r²SCAN+rVV10 run on initially clean TiO2-terminated tetragonal SrTiO3(001) slab with 7.4 HBr per square nanometre adsorbed, cell area 1.21 nm² (remark: a rebuilt layer, which a real surface needn't reach) finished: average length of the intact O–Ti back bonds before surface modification (lifted surface O bonded to 2 added H) = 1.847 angstrom, average length of the intact O–Ti back bonds after surface modification (lifted surface O bonded to 2 added H) = 2.100 angstrom